DFT results

Sr3Sn2GeF18 (R32, #155)
functional: BLYP+D3(BJ)
remark: doubtful: it includes the strain energy of another functional's geometry
energy of mixing from SrSnF6 and SrGeF6 in the P312 structure: 0.484 meV/atom

Sr3SnGe2F18 (R32, #155)
functional: BLYP+D3(BJ)
remark: doubtful: it includes the strain energy of another functional's geometry
energy of mixing from SrSnF6 and SrGeF6 in the P312 structure: -4.073 meV/atom